{"compound": "CaCuB", "space_group": "P-6m2", "method": "PET-OMat-S (machine-learned potential)", "lowest zone-center optical phonon frequency (negative if imaginary) [cm⁻¹]": 159.3}
{"compound": "indium gallium oxide (InGaO3)", "space_group": "R3c, #161", "system": "+0.75% biaxial strain in the (0001) plane", "method": "DFT-r2SCAN", "lowest zone-center optical phonon frequency (negative if imaginary) [cm⁻¹]": 137.4, "average lattice thermal conductivity at 300 K [W m-1 K-1]": 9.574, "phonon thermal conductivity κ_ph in the plane normal to c at 300 K [W m-1 K-1]": 9.425, "lattice thermal conductivity κ_L along c at 300 K [W m-1 K-1]": 9.872, "mean phonon thermal conductivity κ_ph at 300 K, excluding phonon-isotope scattering [W m-1 K-1]": 9.598}
{"compound": "magnesium mercury oxide (Mg4HgO5)", "space_group": "I4/m, #87", "method": "DFT-PBEsol", "lowest zone-center optical phonon frequency (negative if imaginary) [cm⁻¹]": 104.2, "relative permittivity ε_r (electronic contribution, averaged over directions)": 4.639, "average lattice thermal conductivity at 300 K [W m-1 K-1]": 3.887, "phonon thermal conductivity κ_ph in the plane normal to c at 300 K [W m-1 K-1]": 3.983, "lattice thermal conductivity κ_L along c at 300 K [W m-1 K-1]": 3.695, "mean phonon thermal conductivity κ_ph at 300 K, excluding phonon-isotope scattering [W m-1 K-1]": 3.921}
{"compound": "Au2BrI", "space_group": "P-421m", "system": "at 0.5 GPa", "method": "DFT (LDA)", "lowest zone-center optical phonon frequency (negative if imaginary) [cm⁻¹]": 11.28}
{"compound": "ScAgCuIn intermetallic", "space_group": "F-43m, #216", "system": "-1% biaxial strain in the (001) plane", "method": "DFT-PBEsol", "lowest zone-center optical phonon frequency (negative if imaginary) [cm⁻¹]": 106.0}
{"compound": "GePb4C", "space_group": "Cm, #8", "method": "DFT-r2SCAN", "lowest zone-center optical phonon frequency (negative if imaginary) [cm⁻¹]": 14.63}
{"compound": "Mg4LaY intermetallic", "space_group": "F-43m, #216", "system": "-4.5% biaxial strain in the (110) plane", "method": "PET-MAD-S 1.6 (machine-learned potential)", "lowest zone-center optical phonon frequency (negative if imaginary) [cm⁻¹]": 84.33}
{"compound": "Y2LiSn", "space_group": "P4/mmm", "method": "DFT-PBEsol", "lowest zone-center optical phonon frequency (negative if imaginary) [cm⁻¹]": 92.27}
{"compound": "CdNbCu4 intermetallic", "space_group": "F-43m, #216", "method": "DFT-HSE06", "lowest zone-center optical phonon frequency (negative if imaginary) [cm⁻¹]": 89.31}
{"compound": "K2Sb2STe2Se", "space_group": "P1", "method": "DFT-PBEsol", "lowest zone-center optical phonon frequency (negative if imaginary) [cm⁻¹]": 32.57}
{"compound": "Ba3Li2Zn intermetallic", "space_group": "P4/mmm, #123", "method": "DFT-PBEsol", "lowest zone-center optical phonon frequency (negative if imaginary) [cm⁻¹]": 36.21, "phonon contribution to the basal-plane electrical resistivity at 300 K [micro-ohm cm]": 82.16, "c-axis resistivity due to electron-phonon scattering at 300 K [micro-ohm cm]": 106.7, "electron-phonon coupling constant λ": 0.692, "electronic mean free path ℓ at 300 K [nm]": 2.340}
{"compound": "RbBe2F5", "space_group": "C2", "system": "+2.25% shear strain between [001] and [010]", "method": "DFT-r2SCAN", "lowest zone-center optical phonon frequency (negative if imaginary) [cm⁻¹]": 55.54, "relative permittivity ε_r (electronic contribution, averaged over directions)": 1.841, "static refractive index n(0) averaged over directions": 1.357, "observed": "unstrained RbBe2F5 (phase not stated): refractive index 1.332 (mean index)"}
{"compound": "Mg2ZrO4", "space_group": "Pbam", "method": "DFT-PBEsol", "lowest zone-center optical phonon frequency (negative if imaginary) [cm⁻¹]": 66.90, "relative permittivity ε_r (electronic contribution, averaged over directions)": 3.863, "static refractive index n(0) averaged over directions": 1.966}
{"compound": "stannous bromide", "space_group": "C2/m, #12", "system": "-0.75% uniaxial strain along [100]", "method": "rVV10", "lowest zone-center optical phonon frequency (negative if imaginary) [cm⁻¹]": 24.24}
{"compound": "strontium bismuth oxide (SrBi2O6)", "space_group": "P-31m, #162", "system": "+4.5% biaxial strain in the (10-10) plane", "method": "DFT-PBEsol", "lowest zone-center optical phonon frequency (negative if imaginary) [cm⁻¹]": 72.10}
{"compound": "AsSeBr", "space_group": "P2_1/m, #11", "method": "r2SCAN+D3(BJ)", "lowest zone-center optical phonon frequency (negative if imaginary) [cm⁻¹]": 44.99}
{"compound": "epsilon-Cu3Sn", "space_group": "Pmmn", "system": "-1.2% biaxial strain in the (010) plane", "method": "DFT-r2SCAN", "lowest zone-center optical phonon frequency (negative if imaginary) [cm⁻¹]": 95.51}
{"compound": "Mg2C3", "space_group": "C2/m", "system": "+3% biaxial strain in the (100) plane", "method": "HISS", "lowest zone-center optical phonon frequency (negative if imaginary) [cm⁻¹]": 207.7}
{"compound": "CaGa3Al4 intermetallic", "space_group": "P4/mmm, #123", "method": "DFT-HSE06", "lowest zone-center optical phonon frequency (negative if imaginary) [cm⁻¹]": 36.89}
{"compound": "CaF2-type nickel disilicide", "system": "-0.75% biaxial strain in the (110) plane", "method": "DFT-r2SCAN", "lowest zone-center optical phonon frequency (negative if imaginary) [cm⁻¹]": 317.4, "electron-phonon coupling constant λ": 0.270, "electronic mean free path ℓ at 300 K [nm]": 14.10}
{"compound": "Zr6Al3CN2", "space_group": "C2/m, #12", "method": "PET-OMAD-S (machine-learned potential)", "lowest zone-center optical phonon frequency (negative if imaginary) [cm⁻¹]": 117.3}
{"compound": "Mg5Se2Te3", "space_group": "I-4m2, #119", "system": "-1.6% uniaxial strain along [001]", "method": "DFT-PBEsol", "lowest zone-center optical phonon frequency (negative if imaginary) [cm⁻¹]": 38.29, "relative permittivity ε_r (electronic contribution, averaged over directions)": 5.373, "static refractive index n(0) averaged over directions": 2.318, "Δn (n_e − n_o)": 0.000}
{"compound": "Hf3SnO8", "space_group": "C2/m", "method": "GAM", "lowest zone-center optical phonon frequency (negative if imaginary) [cm⁻¹]": 80.30}
{"compound": "Ag2PbGeS2Se2", "space_group": "C2, #5", "method": "PET-MAD-S 1.6 (machine-learned potential)", "lowest zone-center optical phonon frequency (negative if imaginary) [cm⁻¹]": 30.81}